Within r2SCAN, AgInSi2AsP3 in #1 is found to have a crystallographic density Dx of 4.34 g/cm^3, an E_hull (compound itself excluded from the hull) of 9 meV atom⁻¹ and an atomization energy per atom of 3.66 eV atom⁻¹.
Within r2SCAN, CuAl4 in Cmmm is found to have a crystallographic density Dx of 3.54 g/cm^3, an E_hull (compound itself excluded from the hull) of 108 meV atom⁻¹, an atomization energy per atom of 3.67 eV atom⁻¹ and a DOS at the Fermi level of 0.37 per eV per atom.
Within r²SCAN+U, Nb2VO3 in P4/mmm is found to have a crystallographic density Dx of 6.58 g/cm^3, an E_hull (compound itself excluded from the hull) of 98 meV atom⁻¹ and a DOS at the Fermi level of 0.23 per eV per atom.
Cs2GeI2Cl2 in #63 was studied in r²SCAN+rVV10, where its crystallographic density Dx equals 3.99 g/cm^3 and its atomization energy per atom equals 3.10 eV atom⁻¹.